Within r²SCAN+rVV10, C13H20O5 [P2_1, no. 4] is found to have a mean C Bader volume of 7.2 Å^3, a mean H Bader volume of 6.6 Å^3 and a mean O Bader volume of 14.9 Å^3.
La3NiAlS7 [P6_3, no. 173] was studied in DFT (r2SCAN), where its m* of holes parallel to the (001) plane equals 4.1 mₑ and its hole mass parallel to the c-axis equals 4.7 mₑ.
Within r²SCAN+rVV10, K2CuAsBr6 [Fm-3m, no. 225] is found to have an average volume per atom of 28.5 Å³/atom.
CrHfNbO6 [P42nm] was studied in r²SCAN+U, where its average spin moment per Cr atom including induced moments equals 3 μ_B.
Cs3LaBr6 [C2/c] was studied in r²SCAN+rVV10, where its theoretical band gap equals 4.40 eV.
CuMg4O5 [I4/mmm, no. 139] was studied in r²SCAN+U, where its 400–700 nm absorption cross section per volume of a sphere in water in the small-particle limit equals 4.1 μm²/μm³ and its 700–1350 nm absorption cross section per volume of a sphere in water in the small-particle limit equals 4.1 μm²/μm³.
TiPdPtGa [I-4m2] was studied in DFT (r2SCAN), where its Ti atomic magnetic moment μ(Ti) equals 0.43 μ_B, its Pd atomic magnetic moment μ(Pd) equals 0.21 μ_B, its Pt atomic magnetic moment μ(Pt) equals 0.14 μ_B and its Ga atomic magnetic moment μ(Ga) equals 0.05 μ_B.
Within DFT (r2SCAN), SrMg2ZnSi [I4mm, no. 107] is found to have a 3d-projected electron count per Zn site in the occupied bands of 10, a centroid of the occupied Zn 3d PDOS (EF = 0) of -7.30 eV, a 3p-projected electron count per Si site in the occupied bands of 4.4 and a centroid of the occupied Si 3p PDOS (EF = 0) of -1.98 eV.
Within DFT (r2SCAN), Mg2CuGa [P2_1/m, no. 11] is found to have a L* (CIELAB colour) of 86, an a* of 2, a CIELAB yellow-blue coordinate b* of -3 and a C* value in CIELAB color space of 3.
Ba3LaNp2O9 [Cm, no. 8] was studied in hybrid DFT (HSE06), where its theoretical band gap equals 2.76 eV.
Within r²SCAN with spin–orbit coupling, NiPd4Cu4 [I4/mmm, no. 139] is found to have a Ni orbital moment for magnetization along the c axis of 0.066 μ_B and an orbital moment of Ni for a-axis magnetisation of 0.073 μ_B.
SbF3 [P2_12_12_1, no. 19] was studied in DFT (r2SCAN), where its bulk modulus equals 13 GPa.
Lu2GaSbO7 [Imma, no. 74] was studied in DFT (r2SCAN), where its abs(CQ) for Sb equals 186 MHz and its highest NQR transition frequency for Sb equals 54.7 MHz.
Within DFT (r2SCAN), La2Cu3ZnAl4 [P-4m2] is found to have an intensity reflection coefficient at 450 nm of 53 %, an intensity reflection coefficient at 550 nm of 51 %, an intensity reflection coefficient at 633 nm of 47 % and an intensity reflection coefficient at 650 nm of 47 %.
Within r²SCAN+rVV10, C10H6B2N4F4 [C2/m] is found to have a m*_DOS (electrons) of 4.8 mₑ, an effective density of states in the conduction band at 300 K of 2.6e+20 cm^-3, an energy separation to the next conduction band of 0.40 eV, a hole effective mass of 3.2 mₑ, a hole DOS mass mdh of 15 mₑ and a NV (300 K) of 1.4e+21 cm^-3.
Ca2Co12As7 [P-6] was studied in DFT (r2SCAN), where its logarithmic volume derivative of the magnetic moment equals 1.65 and its modulus of hydrostatic compression equals 144 GPa.